First-principles data

Task: estimate the r2SCAN meta-GGA result for Rb₂PtP₂ (rubidium platinum phosphide) [Cmcm] (temperature: 300).
Answer: share of the heat-carrying phonons' scattering that is by four-phonon collisions at 300 K by the Boltzmann equation in r2SCAN 22 % and free path beyond which half of the heat is carried at 300 K by the Boltzmann equation in r2SCAN 6.1 nm

Task: estimate the r2SCAN meta-GGA result for TaFeAs (tantalum iron arsenide) [F4̄3m] (temperature: 300).
Answer: share of the heat-carrying phonons' scattering that is by four-phonon collisions at 300 K by the Boltzmann equation in r2SCAN 2 % and free path beyond which half of the heat is carried at 300 K by the Boltzmann equation in r2SCAN 88.6 nm

Q: What does r2SCAN meta-GGA give for Li₃LuAs₂ (lithium lutetium arsenide) [P3̄m1] (temperature: 300)?
A: The share of the heat-carrying phonons' scattering that is by four-phonon collisions at 300 K by the Boltzmann equation in r2SCAN is 11 % and the free path beyond which half of the heat is carried at 300 K by the Boltzmann equation in r2SCAN is 39.0 nm.

Task: estimate the r2SCAN meta-GGA result for Ca₆PbSBr₆Cl₆ [R3̄] (temperature: 300).
Answer: share of the heat-carrying phonons' scattering that is by four-phonon collisions at 300 K by the Boltzmann equation in r2SCAN 12 % and free path beyond which half of the heat is carried at 300 K by the Boltzmann equation in r2SCAN 14.7 nm

Task: estimate the r2SCAN meta-GGA result for SrTeS₃ [P2₁2₁2₁] (temperature: 300).
Answer: share of the heat-carrying phonons' scattering that is by four-phonon collisions at 300 K by the Boltzmann equation in r2SCAN 12 % and free path beyond which half of the heat is carried at 300 K by the Boltzmann equation in r2SCAN 7.2 nm

Q: What does r2SCAN meta-GGA give for BaB₈O₆ [C2/m] (temperature: 300)?
A: The share of the heat-carrying phonons' scattering that is by four-phonon collisions at 300 K by the Boltzmann equation in r2SCAN is 20 % and the free path beyond which half of the heat is carried at 300 K by the Boltzmann equation in r2SCAN is 7.7 nm.

Task: estimate the r2SCAN meta-GGA result for CaZnNBr [Cmcm] (temperature: 300).
Answer: share of the heat-carrying phonons' scattering that is by four-phonon collisions at 300 K by the Boltzmann equation in r2SCAN 12 % and free path beyond which half of the heat is carried at 300 K by the Boltzmann equation in r2SCAN 34.8 nm

Task: estimate the r2SCAN meta-GGA result for half-Heusler TiIrAs (temperature: 300).
Answer: share of the heat-carrying phonons' scattering that is by four-phonon collisions at 300 K by the Boltzmann equation in r2SCAN 3 % and free path beyond which half of the heat is carried at 300 K by the Boltzmann equation in r2SCAN 84.3 nm

Task: estimate the r2SCAN meta-GGA result for KIrS₂ (potassium iridium sulfide) [R3̄m] (temperature: 300).
Answer: share of the heat-carrying phonons' scattering that is by four-phonon collisions at 300 K by the Boltzmann equation in r2SCAN 18 % and free path beyond which half of the heat is carried at 300 K by the Boltzmann equation in r2SCAN 61.5 nm

Task: estimate the r2SCAN+rVV10 result for ZrNI [P2₁/c] (temperature: 300).
Answer: share of the heat-carrying phonons' scattering that is by four-phonon collisions at 300 K by the Boltzmann equation in r2SCAN 9 % and free path beyond which half of the heat is carried at 300 K by the Boltzmann equation in r2SCAN 18.0 nm

Task: estimate the r2SCAN+rVV10 result for BaZnAsF [P4/nmm] (temperature: 300).
Answer: share of the heat-carrying phonons' scattering that is by four-phonon collisions at 300 K by the Boltzmann equation in r2SCAN 7 % and free path beyond which half of the heat is carried at 300 K by the Boltzmann equation in r2SCAN 24.7 nm

Task: estimate the r2SCAN meta-GGA result for PbZrS3 [Pnma] (temperature: 300).
Answer: share of the heat-carrying phonons' scattering that is by four-phonon collisions at 300 K by the Boltzmann equation in r2SCAN 23 % and free path beyond which half of the heat is carried at 300 K by the Boltzmann equation in r2SCAN 3.0 nm

Q: What does r2SCAN+rVV10 give for ZrIBr [P21/m] (temperature: 300)?
A: The share of the heat-carrying phonons' scattering that is by four-phonon collisions at 300 K by the Boltzmann equation in r2SCAN is 4 % and the free path beyond which half of the heat is carried at 300 K by the Boltzmann equation in r2SCAN is 40.5 nm.

Task: estimate the r2SCAN meta-GGA result for WFeSi (tungsten iron silicide) [F4̄3m] (temperature: 300).
Answer: share of the heat-carrying phonons' scattering that is by four-phonon collisions at 300 K by the Boltzmann equation in r2SCAN 1 % and free path beyond which half of the heat is carried at 300 K by the Boltzmann equation in r2SCAN 146.6 nm

Q: What does r2SCAN+rVV10 give for ZrBrCl [P3̄m1] (temperature: 300)?
A: The share of the heat-carrying phonons' scattering that is by four-phonon collisions at 300 K by the Boltzmann equation in r2SCAN is 4 % and the free path beyond which half of the heat is carried at 300 K by the Boltzmann equation in r2SCAN is 64.1 nm.

Q: What does r2SCAN+rVV10 give for BaCdAsF [P4/nmm] (temperature: 300)?
A: The share of the heat-carrying phonons' scattering that is by four-phonon collisions at 300 K by the Boltzmann equation in r2SCAN is 7 % and the free path beyond which half of the heat is carried at 300 K by the Boltzmann equation in r2SCAN is 35.3 nm.

Q: What does r2SCAN meta-GGA give for rhombohedral LaAlO₃ (temperature: 300)?
A: The share of the heat-carrying phonons' scattering that is by four-phonon collisions at 300 K by the Boltzmann equation in r2SCAN is 10 % and the free path beyond which half of the heat is carried at 300 K by the Boltzmann equation in r2SCAN is 4.2 nm.

Task: estimate the r2SCAN meta-GGA result for Ba₃Rh(CN)₃ [P6₃/m].
Answer: share of the heat-carrying phonons' scattering that is by four-phonon collisions at 300 K by the Boltzmann equation in r2SCAN 30 %

Task: estimate the r2SCAN meta-GGA result for t-ZrO₂ (temperature: 300, grain: 20).
Answer: share of the heat-carrying phonons' scattering that is by four-phonon collisions at 300 K by the Boltzmann equation in r2SCAN 12 % and free path beyond which half of the heat is carried at 300 K by the Boltzmann equation in r2SCAN 3.0 nm

Task: estimate the r2SCAN meta-GGA result for La3O2NSe [R3m] (temperature: 300).
Answer: share of the heat-carrying phonons' scattering that is by four-phonon collisions at 300 K by the Boltzmann equation in r2SCAN 7 % and free path beyond which half of the heat is carried at 300 K by the Boltzmann equation in r2SCAN 31.0 nm

Task: estimate the r2SCAN+rVV10 result for Ca3HgO4 [C2/m] (temperature: 300).
Answer: share of the heat-carrying phonons' scattering that is by four-phonon collisions at 300 K by the Boltzmann equation in r2SCAN 6 % and free path beyond which half of the heat is carried at 300 K by the Boltzmann equation in r2SCAN 27.2 nm

Q: What does r2SCAN meta-GGA give for Cs2NaPO4 [P21/m] (temperature: 300)?
A: The share of the heat-carrying phonons' scattering that is by four-phonon collisions at 300 K by the Boltzmann equation in r2SCAN is 18 % and the free path beyond which half of the heat is carried at 300 K by the Boltzmann equation in r2SCAN is 14.1 nm.

Task: estimate the r2SCAN meta-GGA result for Si₃P₂ [C2/m] (temperature: 300).
Answer: share of the heat-carrying phonons' scattering that is by four-phonon collisions at 300 K by the Boltzmann equation in r2SCAN 8 % and free path beyond which half of the heat is carried at 300 K by the Boltzmann equation in r2SCAN 159.2 nm

Task: estimate the r2SCAN meta-GGA result for monoclinic NiP₂ [C2/c] (temperature: 300).
Answer: share of the heat-carrying phonons' scattering that is by four-phonon collisions at 300 K by the Boltzmann equation in r2SCAN 9 % and free path beyond which half of the heat is carried at 300 K by the Boltzmann equation in r2SCAN 119.5 nm

Q: What does r2SCAN meta-GGA give for Li3VO4 [P-43m] (temperature: 300)?
A: The share of the heat-carrying phonons' scattering that is by four-phonon collisions at 300 K by the Boltzmann equation in r2SCAN is 6 % and the free path beyond which half of the heat is carried at 300 K by the Boltzmann equation in r2SCAN is 27.4 nm.

Q: What does r2SCAN+rVV10 give for CaI₂ (calcium iodide) [Pbcn] (temperature: 300)?
A: The share of the heat-carrying phonons' scattering that is by four-phonon collisions at 300 K by the Boltzmann equation in r2SCAN is 22 % and the free path beyond which half of the heat is carried at 300 K by the Boltzmann equation in r2SCAN is 6.7 nm.

Q: What does r2SCAN+rVV10 give for Cs₃Rb₂ThP₃ (cesium rubidium thorium phosphide) [C2/m] (temperature: 300)?
A: The share of the heat-carrying phonons' scattering that is by four-phonon collisions at 300 K by the Boltzmann equation in r2SCAN is 22 % and the free path beyond which half of the heat is carried at 300 K by the Boltzmann equation in r2SCAN is 1.9 nm.

Task: estimate the r2SCAN+rVV10 result for K₄HgP₂ (potassium mercury phosphide) [R3̄m] (temperature: 300).
Answer: share of the heat-carrying phonons' scattering that is by four-phonon collisions at 300 K by the Boltzmann equation in r2SCAN 10 % and free path beyond which half of the heat is carried at 300 K by the Boltzmann equation in r2SCAN 30.3 nm

Task: estimate the r2SCAN meta-GGA result for ZrRuTe [F-43m] (temperature: 300).
Answer: share of the heat-carrying phonons' scattering that is by four-phonon collisions at 300 K by the Boltzmann equation in r2SCAN 5 % and free path beyond which half of the heat is carried at 300 K by the Boltzmann equation in r2SCAN 53.4 nm

Task: estimate the r2SCAN meta-GGA result for NaZn₂ScS₄ (sodium zinc scandium sulfide) [P3̄m1] (temperature: 300).
Answer: share of the heat-carrying phonons' scattering that is by four-phonon collisions at 300 K by the Boltzmann equation in r2SCAN 9 % and free path beyond which half of the heat is carried at 300 K by the Boltzmann equation in r2SCAN 24.5 nm

Q: What does r2SCAN meta-GGA give for orthorhombic RuTe₂ (temperature: 300)?
A: The share of the heat-carrying phonons' scattering that is by four-phonon collisions at 300 K by the Boltzmann equation in r2SCAN is 4 % and the free path beyond which half of the heat is carried at 300 K by the Boltzmann equation in r2SCAN is 72.3 nm.

Q: What does r2SCAN meta-GGA give for AgAlTe2 [I-42d] (temperature: 300)?
A: The share of the heat-carrying phonons' scattering that is by four-phonon collisions at 300 K by the Boltzmann equation in r2SCAN is 24 % and the free path beyond which half of the heat is carried at 300 K by the Boltzmann equation in r2SCAN is 66.0 nm.